{"compound": "ScTe", "space_group": "No. 129", "system": "(110) surface plane, 5.6 Å film", "method": "GGA-PBEsol", "γ_surf [J m-2]": 0.37}
{"compound": "SrCuBi", "space_group": "No. 187", "system": "(11-20) surface plane, 18.2 Å film", "method": "HSE06", "remark": "doubtful: it includes the strain energy of another functional's geometry", "γ_surf [J m-2]": 0.69}
{"compound": "CaRuB", "space_group": "No. 129", "system": "(100) surface plane, 9.9 Å film", "method": "HSE06", "remark": "doubtful: it includes the strain energy of another functional's geometry", "γ_surf [J m-2]": 1.39}
{"compound": "ordered Hf0.6Ti0.4N", "space_group": "No. 139", "system": "(001) surface plane, 11.0 Å film", "method": "r2SCAN+SOC", "γ_surf [J m-2]": 1.32}